Simulation summary

tetragonal Ta3Pt4 (I4/mmm), (110) slab, 9.5 Å thick film | r2SCAN | density of states within about 0.2 eV of the Fermi level: 0.569 states/eV per atom
YTi2Ir2 (I4/mmm), (100) surface, 6.3 Å film | r2SCAN+SOC | density of states within about 0.2 eV of the Fermi level: 0.997 states/eV per atom
D024 TiNi3, (0001) slab, 14.4 Å thick film | r2SCAN | density of states within about 0.2 eV of the Fermi level: 0.613 states/eV per atom
rhombohedral MnGeTe3 (R-3), ultrathin sheet, 2L | r2SCAN+rVV10 | density of states within about 0.2 eV of the Fermi level: 0.418 states/eV per atom | spin polarisation near the Fermi level: 99.86 % | largest spin moment on one atom: 4.278 μB
cubic InNiSb (F-43m), (110) slab, 4.4 Å thick film | SG4 | density of states within about 0.2 eV of the Fermi level: 0.600 states/eV per atom
cementite-type Cr3C, (010) slab, 6.6 Å thick film | PBEsol | density of states within about 0.2 eV of the Fermi level: 0.984 states/eV per atom | spin polarisation near the Fermi level: 3.52 % | largest spin moment on one atom: 0.737 μB
tetragonal W3Cr2 (P4/mmm), (110) slab, 8.6 Å thick film | r2SCAN+rVV10 | density of states within about 0.2 eV of the Fermi level: 0.875 states/eV per atom
tetragonal La4YIn5 (P4/mmm), (110) slab, 5.4 Å thick film | optB88-vdW | density of states within about 0.2 eV of the Fermi level: 0.948 states/eV per atom
hexagonal Zr3Rh2AuAl3 (P-62m), (10-10) slab, 12.5 Å thick film | r2SCAN+SOC | density of states within about 0.2 eV of the Fermi level: 0.575 states/eV per atom
Pd8Te, (110) film, about 12 Å thick, with Ni for the outermost Pd | r2SCAN | density of states within about 0.2 eV of the Fermi level: 0.993 states/eV per atom | spin polarisation near the Fermi level: -45.91 % | largest spin moment on one atom: 0.638 μB
cubic BaCuSi (P213), (001) slab, 6.5 Å thick film | r2SCAN+SOC | density of states within about 0.2 eV of the Fermi level: 0.521 states/eV per atom
eta-Ti3N2 (R-3m) | r2SCAN | density of states within about 0.2 eV of the Fermi level: 0.406 states/eV per atom
rhombohedral Sc2Hf2Co3 (R-3m), (0001) slab, 14.0 Å thick film | PBEsol | density of states within about 0.2 eV of the Fermi level: 0.515 states/eV per atom
monoclinic V3W6Cr2 (C2/m), (110) slab, 12.7 Å thick film | HSE06 | density of states within about 0.2 eV of the Fermi level: 0.472 states/eV per atom
tetragonal AgZnGa (I4mm), (100) slab, 12.1 Å thick film | PBEsol (remark: doubtful) | density of states within about 0.2 eV of the Fermi level: 0.243 states/eV per atom
trigonal Sc3GeS2 (P-3m1) | r2SCAN | density of states within about 0.2 eV of the Fermi level: 0.350 states/eV per atom
tetragonal Y3AgCu2 (P4/mmm), (110) slab, 9.8 Å thick film | PBEsol | density of states within about 0.2 eV of the Fermi level: 0.823 states/eV per atom
BaRh2Sn (P63/mmc), (10-10) surface, 3.9 Å film | r2SCAN+SOC | density of states within about 0.2 eV of the Fermi level: 0.974 states/eV per atom
orthorhombic HfCoGe (Pnma), (001) slab, 7.1 Å thick film | r2SCAN | density of states within about 0.2 eV of the Fermi level: 0.617 states/eV per atom
PtIn2 (Fm-3m), (311) surface, 3.8 Å film | HSE06 | density of states within about 0.2 eV of the Fermi level: 0.689 states/eV per atom
orthorhombic LaPt2Ge (Pnma), (100) slab, 11.4 Å thick film | HISS | density of states within about 0.2 eV of the Fermi level: 0.438 states/eV per atom
Nb3VGa2C2 (P3m1) | r2SCAN+D3(BJ) | density of states within about 0.2 eV of the Fermi level: 0.469 states/eV per atom
PtAuGa2, (110)-oriented film, ca. 9 Å thick, in the ordered crystal's own setting, outermost Ga sites occupied by Al | r2SCAN | density of states within about 0.2 eV of the Fermi level: 0.282 states/eV per atom
rhombohedral Y4Ag2ZnAl (R-3m), (10-10) slab, 7.3 Å thick film | HSE06 | density of states within about 0.2 eV of the Fermi level: 0.714 states/eV per atom
tetragonal Ti5AlPb2 (I4/mcm), (101) slab, 4.6 Å thick film | r2SCAN+SOC | density of states within about 0.2 eV of the Fermi level: 1.290 states/eV per atom
TaPd8 (I4/mmm), (100) surface, 8.2 Å film | HSE06 | density of states within about 0.2 eV of the Fermi level: 0.546 states/eV per atom
tetragonal LuZnSn2 (P4/nmm), (100) slab, 6.4 Å thick film | r2SCAN | density of states within about 0.2 eV of the Fermi level: 0.592 states/eV per atom
hexagonal TiPtGa (P63/mmc), (11-20) slab, 6.5 Å thick film | TM | density of states within about 0.2 eV of the Fermi level: 0.986 states/eV per atom
ZrAuGa (Pnma), (001) surface, 11.8 Å film | r2SCAN+D3(BJ)-ATM | density of states within about 0.2 eV of the Fermi level: 0.777 states/eV per atom
orthorhombic Ti3B4 (Immm), (010) slab, 4.8 Å thick film | PBEsol | density of states within about 0.2 eV of the Fermi level: 0.716 states/eV per atom
rhombohedral FeCo2Ni (R3m), (11-20) slab, 7.4 Å thick film | BEEF-vdW | density of states within about 0.2 eV of the Fermi level: 1.073 states/eV per atom | spin polarisation near the Fermi level: -69.98 % | largest spin moment on one atom: 2.885 μB
monoclinic Ba4PdAu (C2/c), (001) slab, 6.4 Å thick film | r2SCAN | density of states within about 0.2 eV of the Fermi level: 0.950 states/eV per atom